{"compound": "trigonal Co₄Pd", "space_group": "#164", "method": "LDA", "DOS within ~0.2 eV of EF [states/eV per atom]": 0.888, "degree of spin polarisation around EF [%]": -58.30, "max. atomic spin moment ms [Bohr magnetons]": 1.694}